crystal; symmetry; case; functional; remark; result
monoclinic PbZn₃Se₂Te₂; Cm; (010)-plane biaxial strain: +2.4%; SevenNet-l3i5+D3(BJ) (machine-learned potential); -; "elastic strain energy 5.612 meV/atom; mean in-plane stress (negative in compression) 1.359 GPa"
orthorhombic YAl₂GaN₄; Cmmm; (010)-plane biaxial strain: +4.5%; PBE; -; "elastic strain energy 23.66 meV/atom; mean in-plane stress (negative in compression) 7.409 GPa"
orthorhombic Mo₂S₃Se; Pmn2₁; +3% biaxial strain in (010), no Poisson relaxation; GFN1-xTB (tight binding); doubtful: it relaxed to a cell whose proportions differ from the given one's by over 8%; "elastic strain energy 17.81 meV/atom; mean in-plane stress (negative in compression) 4.881 GPa"
monoclinic TaNbO₅; Pm; +2% strain along the [001] axis, no transverse cell relaxation; MACE-MPA-0 (machine-learned potential); doubtful; "elastic strain energy 5.310 meV/atom; tension-positive uniaxial stress 5.734 GPa"
trigonal ScGe₂SbTe₅; P3m1; uniaxial strain ε = +0.8% along [11̄00]; LDA; -; "elastic strain energy 0.405 meV/atom; tension-positive uniaxial stress 0.561 GPa"
Ga3AlSbPAs2; Pm; +1.5% biaxial strain in the (001) plane; GFN1-xTB (tight binding); -; "elastic strain energy 3.932 meV/atom; mean in-plane stress (negative in compression) 1.690 GPa"
tetragonal KCdSb; P4/nmm; (001)-plane biaxial strain: -3%; PET-MAD-S 1.6 (machine-learned potential); -; "elastic strain energy 8.793 meV/atom; mean in-plane stress (negative in compression) -1.545 GPa"
rhombohedral Ga₇P₅As₂; R3m; (101̄0)-plane biaxial strain: -1.5%; PBE; -; "elastic strain energy 5.201 meV/atom; mean in-plane stress (negative in compression) -2.479 GPa"
tetragonal Cu₂InAlTe₄; I4̄; uniaxial strain ε = -2.4% along [110]; PET-OMAD-S (machine-learned potential); -; "elastic strain energy 3.001 meV/atom; tension-positive uniaxial stress -1.414 GPa"
rhombohedral Ge₂Si₃C₃Sn₂; R3m; (0001)-plane biaxial strain: +2%; LDA; -; "elastic strain energy 9.979 meV/atom; mean in-plane stress (negative in compression) 4.815 GPa"
orthorhombic Fe₄Ni; Fmmm; (001)-plane biaxial strain: -0.5%; EAM (force field); -; "elastic strain energy 0.666 meV/atom; mean in-plane stress (negative in compression) -1.870 GPa"
tetragonal TaW₆; I4/mmm; (001)-plane biaxial strain: -0.75%; EAM (force field); -; "elastic strain energy 2.837 meV/atom; mean in-plane stress (negative in compression) -3.775 GPa"
orthorhombic W₂MoO₉; Cmmm; uniaxial strain ε = +1.5% along [010]; PBE; -; "elastic strain energy 3.359 meV/atom; tension-positive uniaxial stress 4.935 GPa"
B1 ZrN; -; uniaxial strain ε = +2% along [111]; PET-OMat-S (machine-learned potential); -; "elastic strain energy 3.928 meV/atom; tension-positive uniaxial stress 5.248 GPa"
Ta6Co7; R-3m; +2.25% shear strain between [11-20] and [1-100]; EAM (force field); -; "elastic strain energy 1.296 meV/atom; shear stress component 1.328 GPa"
rock-salt NaF; Fm-3m; -1% biaxial strain in the (111) plane; PBE; -; "elastic strain energy 1.023 meV/atom; mean in-plane stress (negative in compression) -0.935 GPa"
orthorhombic WMoSTe₃; Imm2; (010)-plane biaxial strain: -1%; LDA; -; "elastic strain energy 2.742 meV/atom; mean in-plane stress (negative in compression) -1.966 GPa"
orthorhombic Cs₂Sn₂Br₃I₃; Cmmm; uniaxial strain ε = -1.5% along [100]; r2SCAN; -; "elastic strain energy 1.365 meV/atom; tension-positive uniaxial stress -0.681 GPa"
tetragonal SnGeC₁₄; P4̄m2; +1% biaxial strain in (001), no Poisson relaxation; r2SCAN; -; "elastic strain energy 3.395 meV/atom; mean in-plane stress (negative in compression) 7.204 GPa"
layered perovskite Sr₂MoO₄; -; (001)-plane biaxial strain: -1.5%; PET-OMAD-S (machine-learned potential); -; "elastic strain energy 6.318 meV/atom; mean in-plane stress (negative in compression) -5.112 GPa"
Ni4GeSi3; R3; -1.2% biaxial strain in the (0001) plane; PET-OMat-S (machine-learned potential); -; "elastic strain energy 1.887 meV/atom; mean in-plane stress (negative in compression) -2.165 GPa"
Si2CGe; R3m; +1% uniaxial strain along [0001], other dimensions held; MACE-MPA-0 (machine-learned potential); doubtful: it relaxed to a cell whose proportions differ from the given one's by over 8%; "elastic strain energy 1.007 meV/atom; tension-positive uniaxial stress 2.103 GPa"
cubic Cd₄Te₃Se; P4̄3m; (111)-plane biaxial strain: -0.5%; PBE; -; "elastic strain energy 0.499 meV/atom; mean in-plane stress (negative in compression) -0.344 GPa"
Al2GaP2As; P3m1; +2% uniaxial strain along [11-20], other dimensions held; MACE-MPA-0+D3(BJ) (machine-learned potential); -; "elastic strain energy 4.123 meV/atom; tension-positive uniaxial stress 3.097 GPa"
monoclinic Pd₂Ni₂GeSi₃; Pm; +3% biaxial strain in (001), no Poisson relaxation; PET-OMat-S (machine-learned potential); -; "elastic strain energy 23.15 meV/atom; mean in-plane stress (negative in compression) 8.235 GPa"
orthorhombic SnPbSi₂Ge₄; Fmm2; -4.5% biaxial strain in (001), no Poisson relaxation; PET-MAD-S 1.6 (machine-learned potential); -; "elastic strain energy 49.26 meV/atom; mean in-plane stress (negative in compression) -7.497 GPa"
TiV4Mo; F-43m; +1.6% uniaxial strain along [001], other dimensions held; CHGNet 0.3.0 (machine-learned potential); -; "elastic strain energy 3.235 meV/atom; tension-positive uniaxial stress 3.955 GPa"
trigonal CdGe₂I₆; P3̄m1; (0001)-plane biaxial strain: +3%; rev-vdW-DF2; -; "elastic strain energy 8.537 meV/atom; mean in-plane stress (negative in compression) 1.230 GPa"
monoclinic In₄AlAs₅; Cm; uniaxial strain ε = -1.5% along [010]; PBEsol; -; "elastic strain energy 1.516 meV/atom; tension-positive uniaxial stress -1.190 GPa"
MgSnSeTe; P4/mmm; -0.75% uniaxial strain along [110]; PET-OMat-S (machine-learned potential); -; "elastic strain energy 0.537 meV/atom; tension-positive uniaxial stress -0.835 GPa"
zinc-blende InP; F-43m; +2% biaxial strain in the (001) plane, other dimensions held; PBEsol; -; "elastic strain energy 8.066 meV/atom; mean in-plane stress (negative in compression) 2.741 GPa"
hexagonal W₃MoS₈; P6̄m2; (0001)-plane biaxial strain: -0.75%; GFN1-xTB (tight binding); -; "elastic strain energy 1.371 meV/atom; mean in-plane stress (negative in compression) -1.745 GPa"